Computed values

| compound | case | method | remark | isotropic component of the germanium-73 hyperfine tensor [MHz] | anisotropic ⁷³Ge hyperfine coupling constant b (A∥ = a + 2b) [MHz] |
|---|---|---|---|---|---|
| diamond-cubic Ge | Co interstitial defect (Co_{i}), at the measured lattice, charge +1, spin 1, about Td symmetry, nucleus: Ge with 4 Ge at 2.45 to 2.49 Å and 1 Co at 2.85 Å, 2.85 Å from the atom with the most spin, mean of 6 alike | r2SCAN on HSE06 geometries | the isotropic part lacks core polarization | -5.07 | 0.17 |